Computed values

| Formula | Symmetry | System | Method | Remark | Highest zone-center phonon [cm⁻¹] |
|---|---|---|---|---|---|
| CuGaSeTe | I2_12_12_1 | (001) in-plane biaxial strain of +3%, no out-of-plane cell relaxation | DFT-LDA | without LO-TO splitting | 208 |
| L12 Ni3Mn | Pm-3m | - | PET-OMat-S (machine-learned potential) | without LO-TO splitting | 287 |